removal of OCH2CF3 from gaseous TiCl3(OCH2CF3) to leave TiCl3
functional: ωB97M-V//ωB97X-D3(BJ)
remark: not checked against measurements
energy required to break the bond at T = 0 K: 3.78 eV

F atom loss from gaseous CFCl3 to form CCl3
functional: CCSD(T)//ωB97X-D3(BJ)
remark: not checked against measurements
energy required to break the bond at T = 0 K: 4.50 eV

H atom loss from gaseous CF3CH2OH to form CF3CHOH, parent molecule: 2,2,2-trifluoroethanol
functional: PBE0-D3(BJ)//ωB97X-D3(BJ)
remark: not checked against measurements
energy required to break the bond at T = 0 K: 3.88 eV

the gas-phase dissociation Ru(EtCp)Me → Ru(EtCp) + CH3
functional: ωB97M-V//ωB97X-D3(BJ)
remark: not checked against measurements
energy required to break the bond at T = 0 K: 2.97 eV

F atom loss from gaseous C6F6 to form C6F5, parent molecule: hexafluorobenzene
functional: PBE0-D3(BJ)//ωB97X-D3(BJ)
remark: not checked against measurements
energy required to break the bond at T = 0 K: 5.16 eV

removal of OH from gaseous MoO2Cl(OH) to leave MoO2Cl
functional: PBE0-D3(BJ)//ωB97X-D3(BJ)
remark: not checked against measurements
energy required to break the bond at T = 0 K: 4.51 eV

Cl atom loss from gaseous ReOCl3 to form ReOCl2
functional: ωB97M-V//ωB97X-D3(BJ)
remark: not checked against measurements
energy required to break the bond at T = 0 K: 3.02 eV

gas-phase dissociation InMe2 → InMe + CH3
functional: r2SCAN-D4//ωB97X-D3(BJ)
remark: not checked against measurements
energy required to break the bond at T = 0 K: 1.07 eV

gas-phase dissociation 4-CF3C6H4NH2 → C7H6F2N (SMILES Nc1ccc([C](F)F)cc1) + F, parent molecule: 4-(trifluoromethyl)aniline
functional: ωB97M-V//ωB97X-D3(BJ)
remark: not checked against measurements
energy required to break the bond at T = 0 K: 5.15 eV

gas-phase dissociation GaH(NMe2) → GaH + NMe2
functional: PBE0-D3(BJ)//ωB97X-D3(BJ)
remark: not checked against measurements
energy required to break the bond at T = 0 K: 1.63 eV

the gas-phase dissociation GaCl3(SMe2) → GaCl2(SMe2) + Cl
functional: r2SCAN-D4//ωB97X-D3(BJ)
remark: not checked against measurements
energy required to break the bond at T = 0 K: 4.33 eV

gas-phase dissociation ZrCl4(PMe3) → ZrCl3(PMe3) + Cl
functional: PBE0-D3(BJ)//ωB97X-D3(BJ)
remark: not checked against measurements
energy required to break the bond at T = 0 K: 4.62 eV